Computed values

HSE06@PBE predicts that ordered Mg0.5Zn0.5Se(10-10) (P6_3mc, #186) (t_film = 3.6 Å) has a calculated E_gap of 3.41 eV.
DFT (PBE) predicts that BaCaN2Zn (Cmcm, #63) has a calculated E_gap of 0.76 eV.
DFT (PBEsol) predicts that Ni2P2Y(100) (I4/mmm, #139) (t_film = 5.7 Å) has a calculated E_gap of 0.00 eV.
PBE+D3 predicts that AlCdInO4 (R3m, #160) has a calculated E_gap of 1.07 eV.